Computed values

N diffusion along the Σ7 (321)[-111] symmetric tilt grain boundary in bcc Ta
functional: RPBE
remark: the same calculation in r2SCAN missed its lab check
Q ∥ [-111] (incl. any defect formation): 1.26 eV
Q ∥ [1-45] (incl. any defect formation): 1.95 eV
activation energy difference relative to bulk diffusion, along the easiest direction: -0.13 eV
E_a,gb(min) − E_a,bulk + ΔE_seg: -0.45 eV

trigonal ditungsten carbide (P-31m), palladium at the carbon position (Pd_{C}), the lowest of the inequivalent sites, rich limits set by the pure elements or spontaneous vacancies, ignoring other compounds
functional: PBEsol on r2SCAN geometries
remark: not checked against measurements
dissolution energy of Pd from bulk Pd (W-rich): 4.88 eV
dissolution energy of Pd from bulk Pd (C-rich): 5.09 eV

single Nb adatom on clean tetragonal W2N(001) (β-Mo2N structure), unreacted with the surface
functional: r2SCAN+rVV10
remark: this method missed its lab check; rests on an intact structure that is metastable against reacting with the surface; the slab's magnetism may be an artefact; the surface is metastable, as it has a lower form
adatom adsorption energy vs. free atom, sign chosen so that positive means bound: 5.63 eV

reaction MoI4* + SiI3* → MoI3* + SiI4* on Mo/Si-terminated tetragonal MoSi2(110)
functional: harmonic transition-state theory on rev-vdW-DF2
remark: this method missed its lab check on barriers; close to its periodic image, so may depend on the cell's size; no saddle was found on the path
log10 of the forward reaction rate per site in s⁻¹ at unit coverages and 200 °C: 0.9
log10 of the forward reaction rate per site in s⁻¹ at unit coverages and 300 °C: 3.2
log10 of the forward reaction rate per site in s⁻¹ at unit coverages and 400 °C: 4.7
log10 of the reverse rate coefficient in s⁻¹ per surface site at 300 °C, for unit coverages of the reacting species: 13.1

clean Cu(111), O atom (in C3NiO3; bonded to C; one of 3 alike) of the adsorbed product of the step Ni(CO)4 → Ni(CO)3* + CO*, coverage 1.14 per nm²
functional: RPBE ΔSCF on r2SCAN+rVV10 geometries
remark: its lab check passed, but had no case like this; the product may have lower forms
O 1s BE (vs. E_F, one-point calibration to experiment): 532.38 eV

silver adatom on a single layer of InSe in vacuum, with no substrate
functional: r2SCAN+rVV10
remark: such values missed their lab check
trap level E_t − E_v (+1/0): 1.54 eV
trap depth E_c − E_t (+1/0): 0.54 eV
(+1/0) transition level referenced to vacuum: -4.73 eV
trap level E_t − E_v (0/-1): 2.14 eV
trap depth E_c − E_t (0/-1): -0.07 eV
(0/-1) transition level referenced to vacuum: -4.12 eV

α-PdCl2 (110) surface, reaction Pd* + 2 Cl* + 2 CH3CN(g) → Pd vacancy + PdCl2(CH3CN)2(g) at a top Pd atom (originally bonded to 4 Cl), 1.55 nm² cell
functional: RPBE//r2SCAN+rVV10
remark: not checked against measurements
overall reaction energy per removed atom: 0.33 eV

aqueous cleavage of the Si-C bond of Si(OH)3-CH2F (a cluster model of a low-k film, as made or after a plasma) by water, 3 further explicit waters, in pure water, associative path
functional: ωB97M-V/C-PCM//B3LYP-D4
remark: this method missed its lab check
ΔG of the reactant complex vs. separated reactants (25 °C): 7.8 kJ/mol
free energy ΔG of the reaction intermediate referenced to infinitely separated reactants (adduct, 25 °C): 91.0 kJ/mol
free energy of the second transition state (Si–C bond breaking, 2 hydrogen transfers) with respect to the isolated reactants at 25 °C: 181.8 kJ/mol
relative free energy of the product complex (PC) at 25 °C, with the sum of the isolated reactants set to zero: -96.2 kJ/mol